Computed values

crystal  space group  case  method  E_form [eV per atom]
tetragonal GeZnO2  P4mm, #99  -  rev-vdW-DF2  -1.16
tetragonal Ag4MgP2  P42/mnm, #136  -  DFT (r2SCAN)  -0.04
trigonal Y2SrS3  P-3m1, #164  P3m1 order with 17% unlike pairs  DFT (r2SCAN)  -2.32
orthorhombic AlScGa4Y2N8  Amm2, #38  -  PET-OMat-S (machine-learned potential)  -0.91